According to rev-vdW-DF2//r2SCAN+rVV10, the reaction Al(acac)2* + F* + Hacac(g) → Al(acac)3* + HF(g) at a top Al atom (originally bonded to 3 O and 3 F) on fluorinated α-Al2O3(0001), with 15.3 F per nm² (1.37 nm² cell) (remark: not checked against measurements; a state may be metastable) has a reaction energy of the ligand's uptake of 0.71 eV.
According to LAK with a full core hole on r2SCAN geometries, an O atom (neighbours Ga at 1.87 Å (which has 4 O), Ga at 2.04 Å (4 O), In at 2.16 Å (4 O); 1.81 Å from the defect) at an O vacancy (charge +2; the missing O was bonded to 3 In and 1 Ga; nearest metals Ga at 2.1 Å, In at 2.3 Å, In at 2.6 Å, In at 2.6 Å and Ga at 3.3 Å) in low-density amorphous structure of InGaZnO4 at 5.53 grams per cubic centimetre (broadened by 1 eV, energy scale aligned to the experimental peak of ZnO) (remark: such values missed their lab check; a learned potential made the glass; includes a lasting rearrangement of the glass) has an onset of the O K-edge absorption (where the cross-section reaches 0.25 Mb) of 531.79 eV, a centroid of the O K-edge absorption (over 528 to 548 eV) of 538.20 eV, a peak energy of the O K-edge absorption (1st of 3 peaks) of 532.9 eV, a peak energy of the O K-edge absorption (2nd of 3 peaks) of 537.4 eV and a peak energy of the O K-edge absorption (3rd of 3 peaks) of 543.1 eV.
At the r2SCAN on HSE06 geometries level, substitutional gallium on the silicon site next to substitutional carbon on the oxygen site in low quartz (SiO2) (charge 0, spin 1/2, about C1 symmetry, nucleus: O with 2 Si at 1.61 Å, 2.8 Å from the atom with the most spin) (remark: in a test radical the isotropic part was over 25% off the all-electron value) shows an isotropic ¹⁷O hyperfine coupling a of -4.94 MHz and an axial ¹⁷O hyperfine coupling b (A∥ = a + 2b) of -2.87 MHz.
At the r2SCAN ΔSCF on r2SCAN+rVV10 geometries level, a C atom (bonded to 3 H and C; one of 3 alike) of intact adsorbed NEt3 on bare Ru(0001) (coverage 0.99 per nm²) (remark: not checked against measurements; the hole is probably overscreened in this small cell; a charge-transfer final state, so the main line may lie higher) shows a core-level C 1s binding-energy shift (relative to C bonded to 3 H and C in gaseous NEt3, after adding the adsorbate-free surface's work function) of 0.27 eV and a final-state (screening) part of the C 1s shift (relative to C bonded to 3 H and C in gaseous NEt3, after adding the adsorbate-free surface's work function) of -1.70 eV.
According to rev-vdW-DF2, cyclo[C(CHCH)CHCHCHCH]* on Ir(211) has a net Bader charge on the adsorbate of -0.29 e, a work function change on adsorption (one adsorbate per 1.09 nm²) of -0.98 eV and a highest harmonic wavenumber of the adsorbate of 3123 cm-1.
According to HSE06, aluminum at an interstitial site in diamond cubic Si (Fd-3m, no. 227) (charge +2, spin 1/2, about Td symmetry, nucleus: Si with 4 Si at 2.35 to 2.36 Å, 4.85 Å from the atom with the most spin, mean of 4 alike) has a net spin on the atom (in its Voronoi cell) of 0.052 electrons, a net s spin on the atom (in its PAW sphere) of 0.006 electrons and a net p spin on the atom (in its PAW sphere) of 0.020 electrons.
According to ωB97X-D3(BJ), the product complex of the gas-phase reaction SiCl3(CH2CH2CH3) + Si(OH)3(Si(OH)3) → Si(OH)3(SiCl2(CH2CH2CH3)) + SiCl(OH)3 (singlet; second reactant: a molecular model of an oxygen vacancy, which is an Si-Si bond; surface modeled: silica) has an entropy at 298 K and 1 bar relative to the separated reactants of -195.0 J/(mol K) and a total Hirshfeld charge on the first reactant's atoms of -0.11 e.
According to r2SCAN+rVV10//rev-vdW-DF2, the dissociation of adsorbed CHCHO into adsorbed C2H2 and O on Mo(110) (remark: not checked against measurements) has a reaction energy (each species adsorbed separately) of -2.56 eV.